{"compound": "protolytic elimination of HBr from TaBr5 + CH3CH2OH to form Ta(CH3CH2O)Br4 in the gas phase", "method": "ωB97X-D3(BJ)", "length of the first reactant's tantalum–bromine bond undergoing reaction [Å]": 2.46, "Mayer bond order in reactant 1 of the Ta–Br bond involved in the reaction": 1.15, "first reactant's Hirshfeld charge on tantalum [e]": 0.48, "length of the hydrogen–oxygen bond that reacts in the second reactant [Å]": 0.96, "Mayer bond order of the second reactant's reacting hydrogen–oxygen bond": 0.98}
{"compound": "gas-phase TS for protolytic formation of TaH3Br2 from TaH2Br3 and H2 with release of HBr", "system": "singlet path", "method": "ωB97X-D3(BJ)", "Ta-Br distance (breaking bond) [Å]": 2.89, "MBO(Ta–Br) for the breaking bond": 0.36, "breaking H-H bond distance [Å]": 1.63, "Mayer bond order of the breaking H-H bond": 0.04, "d(Ta–H) of the forming bond [Å]": 1.77, "Mayer bond order of the developing tantalum–hydrogen bond": 0.88}